{"formula": "Al5Pd6Hf", "sg": "Immm", "xc": "r2SCAN", "density of electronic states at εF [per eV per atom]": 0.36}